First-principles data

orthorhombic CdSrBaO3 (space group No. 44), in the BaSrCuO3 lattice by DFT (PBE) → computed direct gap E_g,dir 0.199 eV
monoclinic In6Se7 (space group No. 11), uniaxial strain ε = -1% along [100] by SevenNet-0 (machine-learned potential) → strain energy E_s 0.322 meV atom⁻¹, uniaxial stress (tension positive) -0.373 GPa